{"formula": "gas-phase dissociation GeMeBr3⁺ → GeBr3⁺ + CH3", "xc": "ωB97M-V//ωB97X-D3(BJ)", "remark": "not checked against measurements", "fragmentation energy at 0 K [eV]": 1.39}